Computed values

* In5AlP4Sb2 (P3m1, #156): r2SCAN meta-GGA theoretical density 4.829 g/cm³, average nearest-neighbour interatomic distance 2.571 Å, a 4.270 Å, lattice constant c 21.09 Å, mean P-site bond distance (CN = 4) 2.564 Å
* Pt3Se (Cmcm, #63): GGA-PBEsol theoretical density 17.08 g/cm³, average nearest-neighbour interatomic distance 2.522 Å, a 8.792 Å, unit cell dimension b 5.311 Å, lattice constant c 5.533 Å, mean Pt-site bond distance (CN = 2) 2.582 Å
* ZrW2Se4Te2 (P3m1, #156): r2SCAN+rVV10 theoretical density 8.061 g/cm³, average nearest-neighbour interatomic distance 2.674 Å, a 3.367 Å, lattice constant c 21.61 Å, mean Zr-site bond distance (CN = 6) 2.934 Å
* Li4RhAg3 (R-3m, #166): r2SCAN meta-GGA theoretical density 6.632 g/cm³, average nearest-neighbour interatomic distance 2.560 Å, a 4.322 Å, lattice constant c 21.09 Å, mean Li-site bond distance (CN = 14) 2.819 Å
* Ta3Co2Ga3 (P-62m, #189): r2SCAN meta-GGA theoretical density 12.13 g/cm³, average nearest-neighbour interatomic distance 2.571 Å, a 6.710 Å, lattice constant c 3.055 Å, mean Ta-site bond distance (CN = 12) 2.772 Å
* Fe5RhNi2 (I4/mmm, #139): GGA-PBEsol theoretical density 9.128 g/cm³, average nearest-neighbour interatomic distance 2.522 Å, a 5.050 Å, lattice constant c 7.127 Å, mean Ni-site bond distance (CN = 12) 2.523 Å
* YLuAu2In4 (Amm2, #38): r2SCAN meta-GGA theoretical density 10.26 g/cm³, average nearest-neighbour interatomic distance 2.878 Å, a 7.412 Å, unit cell dimension b 4.517 Å, lattice constant c 10.80 Å, mean Au-site bond distance (CN = 9) 2.951 Å
* SnSi3Te8 (C2, #5): HSE06 hybrid DFT theoretical density 4.660 g/cm³, average nearest-neighbour interatomic distance 2.533 Å, a 9.255 Å, unit cell dimension b 10.18 Å, lattice constant c 9.260 Å, β (conventional cell) 90.04 degrees
* PTlF6 (R-3, #148): GGA-PBEsol theoretical density 3.398 g/cm³, average nearest-neighbour interatomic distance 1.773 Å, a 6.222 Å, lattice constant c 15.27 Å, mean P-site bond distance (CN = 6) 1.630 Å [lab value: PTlF6 (phase not stated): density 4.6 g/cm³ (298 K)]
* Ti6Si2BC (C2/m, #12): r2SCAN meta-GGA theoretical density 4.377 g/cm³, average nearest-neighbour interatomic distance 2.239 Å, a 10.33 Å, unit cell dimension b 3.225 Å, lattice constant c 8.342 Å, β (conventional cell) 90.16 degrees
* carbon diselenide (P4_2/mnm, #136): HSE06+D3 theoretical density 2.637 g/cm³, average nearest-neighbour interatomic distance 1.686 Å, a 5.795 Å, lattice constant c 6.372 Å, average distance from the Se site to the atoms in its nearest-neighbour shell 1.686 Å
* VPt4Se10 (C2/m, #12): r2SCAN+rVV10 theoretical density 8.522 g/cm³, average nearest-neighbour interatomic distance 2.515 Å, a 12.50 Å, unit cell dimension b 3.691 Å, lattice constant c 13.88 Å, β (conventional cell) 99.25 degrees